DFT results

When the reaction SiH3CH3(g) → SiH2CH3* + H* (dissociative adsorption) at two neighbouring atoms of a step's edge (bare Si and bare Si) on stepped 4H-SiC(000-1) surface with bilayer steps, H-terminated except at the reaction site (in-plane supercell area 2.62 nm²) is calculated with r²SCAN+rVV10 (remark: its electronic state is in doubt), the d(Si–Si) at the TS (bond formed) is 3.18 Å, the d(H–Si) at the TS (bond formed) is 2.32 Å, the transition-state interatomic distance of the Si–H bond broken in the reaction is 1.54 Å and the lower bound on the imaginary frequency of the transition state is 138 cm^-1. We ran r²SCAN ΔSCF on r²SCAN+rVV10 geometries on a surface Al atom (bonded to 6 Ni and 3 Al, and to N of the adsorbate; 0.1 Å above the adsorbate-free surface's top heavy atom) beside intact adsorbed benzotriazole on bare NiAl(110) (coverage 1.08 per nm²) (remark: its lab check passed, but had no case like this; its calibration, in a metal, may not carry over) and found that its Al 2p3/2 core-level binding energy relative to EF (calibrated against one experimental peak) is 72.82 eV. We ran ωB97M-V//r²SCAN+rVV10 with a CCSD(T) cluster correction on the etch step (*O)SiF3 + CF2(g) → SiF3-CF2-*O (CF2 inserting into the Si-O back bond; once the site has reacted with 2 HF) on amorphous SiO2 slab with an areal density of 4.1 OH per nm² (initial first coordination shell of one Si: F at 1.56, 1.57, 1.57 Å and O at 1.60 Å, in-plane cell area 1.45 nm²) (remark: r2SCAN+rVV10 missed its lab check on barriers; one patch of a glass that a learned potential made; one site of one small amorphous model; the surface is metastable, as it has a lower form) and found that its E(TS) − E(adsorbed state) is 0.98 eV, its energy of the transition state relative to the isolated reactants is 0.60 eV and its barrier height for the reverse reaction is 1.16 eV. We ran HSE06 ΔSCF on r²SCAN geometries on a metal with a share of the trapped electrons at an O vacancy (charge 0) in a-InGaZnO (In:Ga:Zn = 2:1:1) (remark: not checked against measurements; a learned potential made the glass; some sites may ionize in a larger cell) and found that its ΔBE(Zn 2p) relative to the Zn mean in the defect-free film (max of 5 Zn sites) is 0.48 eV and its Zn 2p binding energy shift scatter (1σ, 5 sites where the selected atom is Zn) is 0.29 eV. We ran HSE06 on r²SCAN geometries on an O atom (neighbours Zn at 1.93 Å (which has 4 O), In at 2.09 Å (5 O), In at 2.13 Å (4 O), Zn at 2.35 Å (5 O); 3.63 Å from the defect) at an O vacancy holding one H (charge 0; as H on metal; the missing O was bonded to 2 In and 1 Zn; nearest metals In at 2.3 Å, Zn at 2.5 Å, Zn at 2.6 Å, In at 2.7 Å and In at 2.8 Å) in In-Zn-O in the amorphous phase (In:Zn at. ratio 1:5) (remark: a learned potential made the glass; the structure isn't a minimum in HSE06; this form is never the stable one in HSE06) and found that its local s spin magnetization inside the PAW sphere is 0.005 electrons and its on-site p spin magnetisation within the PAW radius is 0.051 electrons. We ran HISS on a-InGaZnO (In:Ga:Zn = 5:1:3) with one O atom replaced by F (O site, pre-defect bonds 1.91/1.98 Å to Zn and 2.16/2.23 Å to In, EF = EC, vs. ½F2 and ½O2) (remark: a learned potential made the glass; not checked against measurements; one site in one model) and found that its energy required to form the defect in charge state +1 is -0.36 eV and its energy required to form the defect in charge state -1 is 2.48 eV. When O interstitial in 5:1:6 (In:Ga:Zn) amorphous In-Ga-Zn oxide (at a site where it rests at charge 0 as a peroxide ion, with O bonded to In at 2.20 Å, In at 2.28 Å, In at 2.55 Å, and O bonded to In at 2.23 Å, In at 2.28 Å, Zn at 2.40 Å, Fermi level at the conduction band minimum, against ½O2) is calculated with DFT (r2SCAN) (remark: a learned potential made the glass; not checked against measurements, and a related check on crystals missed; one site in one model; includes a lasting rearrangement of the glass), the energy required to form the defect in charge state -2 is -0.42 eV. When the gas-phase abstraction Ir(EtCp)(cod) + CH3 → Ir(cyclo[C(CHCH3)CHCHCHCH])(cod) + CH4 (cod: 1,5-cyclooctadiene) is calculated with ωB97X-D3(BJ), the ΔrS(298 K, 1 bar) is 2.9 J/(mol K) and the change in zero-point energy on reaction is 2.0 kJ/mol. We ran ωB97M-V/SMD//B3LYP-D4 with 12 explicit outer waters on aqueous [Pb(NH3)2(OH)(H2O)2]⁺ (square pyramidal, singlet) and found that its total outer-water charge (IAO) is 0.01 e. We ran r²SCAN+rVV10 on wurtzite Al0.75Sc0.25N doped with 8.33% La on the cation sites ((0001)-oriented film at -1% biaxial strain, single Al32Sc12La4N48 special quasirandom structure) and found that its ECN of N is 3.6 and its mean bond length around N is 1.943 Å. We ran r²SCAN+rVV10 on wurtzite Al0.67Sc0.33N with Ca on 4.17% of the cation sites and O on 4.17% of the anion sites (stress-free, one quasi-random Al30Sc16Ca2N46O2 cell, single domain) (remark: this method missed its lab check) and found that its piezoelectric tensor component d33 is 31.7 pm/V, its piezoelectric tensor component d31 is -11.0 pm/V, its piezoelectric tensor component d15 is -2.3 pm/V and its d33,f piezo coefficient of a clamped thin film (c-axis direction) is 15.84 pm/V. When (ethylcyclopentadienyl)(pyrrolyl)ruthenium adsorbed on a full inhibitor layer of acetylacetone (enol) (bound by Hacac + NH2* → C5H7O2* + NH3; 3.4 per nm²), less one molecule per cell, on amorphous Si3N4 with 4.3 NH2 and 4.3 NH per nm² (1.16 nm² cell, gas at 10 Pa) is calculated with transition-state theory on ωB97M-V//r²SCAN+rVV10 (remark: not checked against measurements; one patch of a glass that a learned potential made; the slab has a lower form; with estimated vibrations), the log10(equilibrium coverage) of the molecularly adsorbed species at 250 °C, as a fraction of sites and with reactions neglected is -5.2. We ran RPBE//rev-vdW-DF2 on dissociation of adsorbed Mo(cyclo[C(CHCH3)CHCHCHCHCH]) into Mo* and cyclo[C(CHCH3)CHCHCHCHCH]* on Mo(110) (remark: close to its periodic image, so may depend on the cell's size) and found that its barrier height from the adsorbed reactant to the transition state is 0.49 eV. When the transition state of the gas-phase reaction Ru(C2H5)Cp(CO)2 + cyclo[CH2SiH2CH2SiH2] → Ru(CH2SiH2CH2SiH2CH2CH3)Cp(CO)2 (singlet path, step 1 of 2; second reactant: a molecular model of a carbosilane ring of two Si; surface modeled: a low-k organosilicate) is calculated with ωB97X-D3(BJ), the r(Si–C) for the bond made in the reaction is 3.20 Å and the Mayer bond index of the Si-C bond that the reaction creates is 0.02. When N_O in amorphous Ga-Zn oxide (Ga:Zn = 1:5) (O site, first coordination shell in the undefected structure: 2 Ga (1.82, 1.84 Å) + 1 Zn (1.98 Å)) is calculated with DFT (r2SCAN) (remark: a learned potential made the glass; not checked against measurements, and a related check on crystals missed; one site in one model), the reaction energy ΔE for V_O (charge 0) + ½N2 → filled site (charge -1) with EF at the conduction band minimum (negative if favourable) is -0.28 eV and the reaction energy ΔE for V_O (charge +2) + ½N2 → filled site (charge -1) with EF at the conduction band minimum (negative if favourable) is -0.05 eV. When H2O2 oxidation of the Ge–Ge linkage of GeH2(GeH3)-GeH3 (a molecular model of germanium) in water (3 additional explicit water molecules, 1 M etchant, single-step oxidation) is calculated with LC-ωPBE-D3(BJ)/SMD//B3LYP-D4 (remark: this method missed its lab check; B3LYP-D4 and ωB97M-V disagree, so the saddle may be misplaced; ωB97M-V's barriers for Ge and SiGe are far above those from measured etch rates), the free energy of activation ΔG_act (25 °C, max. rise from reactants or any prior minimum) is 209.2 kJ/mol and the log₁₀(k_TST/s⁻¹) per bond (25 °C, [etchant] = 1 M) is -23.9. We ran binary-encounter-Bethe (BEB) theory on Hartree-Fock orbitals with an ωB97M-V threshold on gaseous dmbd (name: 2,3-dimethyl-1,3-butadiene) (remark: not checked against measurements) and found that its electron energy at the peak of the ionisation cross section is 74 eV. When anatase TiO2 co-doped with 2 La substituting for Ti and 2 interstitial H per 8 formula units (most stable configuration found, cell and ions fully relaxed, P-1 symmetry, ideal anatase axes (a ≤ b), single-domain response at fixed strain, T = 0 K) is calculated with DFT-LDA (remark: the same calculation in r2SCAN+rVV10 missed its lab check; the anatase cell is partly reconstructed), the smallest principal value of the zero-frequency dielectric tensor is 16.0, the intermediate principal value of the static permittivity tensor is 23.8 and the static dielectric constant κ along the highest-permittivity principal axis is 27.1. When a Zn atom (bonded to 5 O at 1.91 to 2.35 Å) in a-InGaZnO (In:Ga:Zn = 2:1:2) (non-defective cell, melt-quench realization 2) is calculated with HSE06 on r²SCAN geometries (remark: such values missed their lab check; a learned potential made the glass), the C_Q(⁶⁷Zn) is 16.9 MHz. We ran DFT (r2SCAN) on the 12 O atoms (those within 4 Å of the defect) at an O vacancy (charge +2; the missing O was bonded to 1 Ga and 2 Zn; nearest metals Zn at 1.9 Å, Zn at 2.0 Å, Ga at 2.2 Å, Zn at 3.3 Å and Ga at 3.5 Å) in low-density a-InGaZnO4 model with ρ = 5.24 g·cm⁻³ (remark: not checked against measurements; a learned potential made the glass; without the cell's charged background, about 0.2 eV higher per unit of positive charge) and found that its average initial-state O 1s core-level binding energy shift relative to the same atoms in the defect-free structure is 0.29 eV. When the reaction O-[C3H9Si]* + MoO2Cl2 → O-MoOCl2(O[C3H9Si])* at a full inhibitor layer of (dimethylamino)trimethylsilane (bound by SiMe3(NMe2) + H* → SiC3H9* + C2H7N; 2.7 per nm²), less one molecule per cell, on amorphous WO3 with 4.1 × 10¹⁴ OH/cm² (model of W native oxide) (lateral cell area 1.46 nm², under 10 Pa of gas) is calculated with transition-state theory on rev-vdW-DF2//r²SCAN+rVV10 (remark: not checked against measurements; one patch of a glass that a learned potential made; the product can fall back, so it assumes a further step that takes 1 s; with estimated vibrations), the log10 of the net rate per site in s⁻¹ at 250 °C, ignoring competing reactions is -10.9, the log10 of the net rate per site in s⁻¹ at 400 °C, ignoring competing reactions is -10.9 and the log10 of the net rate per site in s⁻¹ at 550 °C, ignoring competing reactions is -11.7. We ran B2GP-PLYP-D3(BJ)//ωB97X-D3(BJ) on the I-loss channel forming InH⁻ in DEA to gaseous InHI (remark: not checked against measurements) and found that its 0 K thermochemical limit for the reaction is 1.41 eV. We ran DFT (PBEsol) on cubic ruthenium aluminide (space group No. 221) (under uniaxial tension along [110], all other stress components relaxed) and found that its true stress σ at a tensile strain of 1% is 2.95 GPa, its true stress σ at a tensile strain of 2.5% is 7.17 GPa, its true stress σ at a tensile strain of 5% is 13.5 GPa, its true stress σ at a tensile strain of 7.5% is 19.1 GPa, its true stress σ at a tensile strain of 10% is 23.9 GPa and its true stress σ at a tensile strain of 12.5% is 28.0 GPa. We ran B2GP-PLYP-D3(BJ)//ωB97X-D3(BJ) on the gas-phase dissociative electron attachment e⁻ + ZrCl(OEt) → ZrCl⁻ + OEt (remark: not checked against measurements; a ground state's spin is unsure; spin-contaminated; a structure keeps a stray imaginary mode) and found that its 0 K thermochemical limit for the reaction is 4.32 eV.